Calculated properties

formula  space group  case  theory  remark  harmonic wavenumber for a supercell of 64 lattice sites [1/cm]
diamond cubic Si  Fd-3m  B on Si's site next to a vacancy of Si, charge -1, C3v symmetry, local vibrational mode: the only one, 2-fold degenerate  PBEsol at r2SCAN's lattice  the ground state's spin is unsure  686